Formula	Symmetry	System	Theory	Result	expt.
Li3ScAt6	C2/m	wavelength: 193	HSE06 with independent particles	absorption coefficient at 193 nm on HSE06's bands 82.74 per μm; electronic permittivity by independent particles on HSE06's bands 5.12; Abbe number on HSE06's bands 8.6	-
Ge2O3Se	C2	-	r²SCAN+rVV10	net magnetic moment 0.00 μB per atom	-
LiMoO2	P-1	-	strained cells' stresses (r²SCAN)	longitudinal modulus, as AMSET was given it 286 GPa	-
PdZnAs	F-43m	-	DFT (r2SCAN)	bulk modulus 117 GPa	-
Al2WCN2	P3m1	-	DFT (PBEsol)	formation energy -0.73 eV per atom	-
Li2B	Cmcm	-	rev-vdW-DF2	net magnetic moment 0.00 μB per atom	-
Mo3Re4Al	Im-3m	-	DFT (PBEsol)	bulk modulus 311 GPa	-
MoO2Cl2 (molybdenum(VI) dichloride dioxide)	Cmc21	-	DFT (r2SCAN)	formation energy -1.63 eV per atom	MoO2Cl2 (phase not stated): formation enthalpy -173.1 kcal/mol